Mg3Ag4Al (space group I4/mmm) by GGA-PBEsol -> density of electronic states g(E) within roughly 0.4 eV on either side of the Fermi level 0.240 states/eV per atom